First-principles data

| crystal | symmetry | method | result |
|---|---|---|---|
| HfMoGa | Imma | DFT-r2SCAN | states at the Fermi level per eV per atom of its element (Hf 5d) 0.88; states at the Fermi level per eV per atom of its element (Mo 4d) 0.68; states at the Fermi level per eV per atom of its element (Ga 4s) 0.014; states at the Fermi level per eV per atom of its element (Ga 4p) 0.12 |
| Y2NiRh2 | Immm, orthorhombic | DFT-r2SCAN | states at the Fermi level per eV per atom of its element (Y 4d) 0.28; states at the Fermi level per eV per atom of its element (Ni 3d) 0.65; states at the Fermi level per eV per atom of its element (Rh 4d) 0.37 |
| TmPdSn | P-62m | DFT-r2SCAN | states at the Fermi level per eV per atom of its element (Tm 5d) 0.39; states at the Fermi level per eV per atom of its element (Pd 4d) 0.13; states at the Fermi level per eV per atom of its element (Sn 5s) 0.034; states at the Fermi level per eV per atom of its element (Sn 5p) 0.27 |
| Ca2Zn4Ga3Ge | P-4m2, tetragonal | DFT-r2SCAN | states at the Fermi level per eV per atom of its element (Ca 3d) 0.29; states at the Fermi level per eV per atom of its element (Zn 3d) 0.015; states at the Fermi level per eV per atom of its element (Ga 4s) 0.053; states at the Fermi level per eV per atom of its element (Ga 4p) 0.53; states at the Fermi level per eV per atom of its element (Ge 4s) 0.060; states at the Fermi level per eV per atom of its element (Ge 4p) 0.34 |
| CrIr | Pnma, orthorhombic | DFT-r2SCAN | states at the Fermi level per eV per atom of its element (Cr 3d) 0.90; states at the Fermi level per eV per atom of its element (Ir 5d) 0.60 |
| Fe3Co4 | R-3m | DFT-r2SCAN | states at the Fermi level per eV per atom of its element (Fe 3d) 0.36; states at the Fermi level per eV per atom of its element (Co 3d) 0.70 |
| Ti6VIn | R-3m, rhombohedral | DFT-r2SCAN | states at the Fermi level per eV per atom of its element (Ti 3d) 0.75; states at the Fermi level per eV per atom of its element (V 3d) 0.54; states at the Fermi level per eV per atom of its element (In 5s) 0.016; states at the Fermi level per eV per atom of its element (In 5p) 0.096 |
| Sr2CeTi2O7 | I4/mmm, tetragonal | r2SCAN+U | states at the Fermi level per eV per atom of its element (Sr 4d) 0.008; states at the Fermi level per eV per atom of its element (Ce 5d) 0.038; states at the Fermi level per eV per atom of its element (Ce 4f) 1.95; states at the Fermi level per eV per atom of its element (Ti 3d) 0.20; states at the Fermi level per eV per atom of its element (O 2p) 0.010 |
| La4IrAu | P2_1/m, monoclinic | DFT-r2SCAN | states at the Fermi level per eV per atom of its element (La 5d) 1.20; states at the Fermi level per eV per atom of its element (La 4f) 0.11; states at the Fermi level per eV per atom of its element (Ir 5d) 0.29; states at the Fermi level per eV per atom of its element (Au 5d) 0.081 |
| Pt2AuGa | P4/mmm, tetragonal | DFT-r2SCAN | states at the Fermi level per eV per atom of its element (Pt 5d) 0.19; states at the Fermi level per eV per atom of its element (Au 5d) 0.098; states at the Fermi level per eV per atom of its element (Ga 4s) 0.018; states at the Fermi level per eV per atom of its element (Ga 4p) 0.19 |
| LaPdAgAu | R3m, rhombohedral | DFT-r2SCAN | states at the Fermi level per eV per atom of its element (La 5d) 0.67; states at the Fermi level per eV per atom of its element (La 4f) 0.056; states at the Fermi level per eV per atom of its element (Pd 4d) 0.13; states at the Fermi level per eV per atom of its element (Ag 4d) 0.045; states at the Fermi level per eV per atom of its element (Au 5d) 0.053 |
| Mg6Ir2Pd | P-3m1, trigonal | DFT-r2SCAN | states at the Fermi level per eV per atom of its element (Ir 5d) 0.23; states at the Fermi level per eV per atom of its element (Pd 4d) 0.066 |
| HfAu6In | C2/m | DFT-r2SCAN | states at the Fermi level per eV per atom of its element (Hf 5d) 0.46; states at the Fermi level per eV per atom of its element (Au 5d) 0.046; states at the Fermi level per eV per atom of its element (In 5s) 0.071; states at the Fermi level per eV per atom of its element (In 5p) 0.31 |
| Hf2Ni3IrSi4 | P-4m2, tetragonal | DFT-r2SCAN | states at the Fermi level per eV per atom of its element (Hf 5d) 0.50; states at the Fermi level per eV per atom of its element (Ni 3d) 0.25; states at the Fermi level per eV per atom of its element (Ir 5d) 0.37; states at the Fermi level per eV per atom of its element (Si 3p) 0.14 |
| Zr12ZnIn3 | P4/mmm, tetragonal | DFT-r2SCAN | states at the Fermi level per eV per atom of its element (Zr 4d) 0.98; states at the Fermi level per eV per atom of its element (Zn 3d) 0.018; states at the Fermi level per eV per atom of its element (In 5s) 0.015; states at the Fermi level per eV per atom of its element (In 5p) 0.18 |
| Au3Cd | Pm-3m, cubic | DFT-r2SCAN | states at the Fermi level per eV per atom of its element (Au 5d) 0.086; states at the Fermi level per eV per atom of its element (Cd 4d) 0.005 |